| Crystal | System | Functional | Harmonic frequency [cm^-1] | Harmonic wavenumber after ¹⁴N → ¹⁵N isotopic substitution at the defect N atom [cm^-1] |
|---|---|---|---|---|
| silicon | C_i–N_i complex, charge -1, Cs symmetry, local vibrational mode: the 5th highest of 6, mostly of atoms other than the defect's N and C | r²SCAN | 591 | 590 |